First-principles data

| Formula | Space group | Method | Density ρ [g/cm³] | Energy above the convex hull of competing phases [meV/atom] | Cohesive energy per atom [eV atom⁻¹] |
|---|---|---|---|---|---|
| orthorhombic Rb2PtS2 | Immm, orthorhombic | r²SCAN+rVV10 | 5.54 | -117 | 3.89 |